DFT results

Compound	Space group	Case	Theory	Result
Pd₃Co₃FeMn	P4mm, tetragonal	biaxially strained by +1.6% in the (001) plane, cell otherwise fixed	PBE	density of states within about 0.2 eV of the Fermi level 0.935 states/eV per atom; spin polarisation near the Fermi level -65.39 %; largest spin moment on one atom 3.767 μB; energy relative to the unstrained cell 6.699 meV/atom; mean in-plane stress, positive in tension 4.971 GPa
fcc Pd	-	-	r2SCAN	density of states within about 0.2 eV of the Fermi level 2.143 states/eV per atom; mean Fermi velocity 2.830 10⁵ m/s
WZrSnS₆	P3m1, trigonal	cell parameters taken from SnZrWSe₆	rev-vdW-DF2	density of states within about 0.2 eV of the Fermi level 0.246 states/eV per atom
α-Sn	Fd3̄m, cubic	at p = 3 GPa	RPBE	density of states within about 0.2 eV of the Fermi level 0.052 states/eV per atom
Nb₂TiHfN₄	Pmm2, orthorhombic	-	AM05	density of states within about 0.2 eV of the Fermi level 0.419 states/eV per atom
Sn₂Ru₂Th	I4/mmm, tetragonal	cell parameters taken from ThRu₂Ge₂	AM05	density of states within about 0.2 eV of the Fermi level 0.451 states/eV per atom
Nb₂CN	P3m1, trigonal	-	r2SCAN	density of states within about 0.2 eV of the Fermi level 0.651 states/eV per atom
MoWP₂As₂	Cm, monoclinic	-1% (100) biaxial strain	r2SCAN	density of states within about 0.2 eV of the Fermi level 0.163 states/eV per atom; energy relative to the unstrained cell 3.665 meV/atom; mean in-plane stress, positive in tension -3.654 GPa